Computed values

[TASK on r2SCAN geometries] β-Ga2O3 (C2/m) with Ti on 4.17% of the Ga sites (1.6×10²¹ cm⁻³), periodic array of neutral dopants, site beside 6 O, at the undoped r2SCAN lattice, site symmetry m, no spin-orbit coupling (remark: not checked against measurements): mean energy of the second-lowest majority-spin Ti d level in the conduction band (above the valence band edge) = 7.08 eV, bottom of the second-lowest majority-spin Ti d level in the conduction band (above the valence band edge) = 6.67 eV, top of the second-lowest majority-spin Ti d level in the conduction band (above the valence band edge) = 7.60 eV, filling of the second-lowest majority-spin Ti d level in the conduction band = 0.0 %, share on Ti of the second-lowest majority-spin Ti d level in the conduction band = 47 %
[HSE06 on r2SCAN+rVV10 geometries] GaN (wurtzite), Gd content 8.33% of cation sites, (0001) film, biaxial strain ε = 0%, one quasi-random cation arrangement in a Ga44Gd4N48 cell (remark: this method missed its lab check; 4f levels left out): theoretical Eg (counting any defect levels) = 3.18 eV
[RPBE//rev-vdW-DF2] reaction Rh(acac)(cod)* → Rh(cod)* + acac* on Rh(111) precovered with 1.3 acac per nm², 1.57 nm² cell, acac: acetylacetonate, cod: 1,5-cyclooctadiene (remark: the reactant is unbound in this method, so this means little): energy barrier for the surface reaction from the adsorbed initial state = 0.12 eV
[r²SCAN] fcc Cu Σ7(111) twist GB with a solute Cl atom, most favorable segregation site, 1 solute per 1.16 nm²: d_min(Cl-Cu) at the Cl solute = 2.35 Å, net atomic charge of the Cl solute (Bader) = -0.60 e, V_Vor(Cl solute) = 13.1 Å^3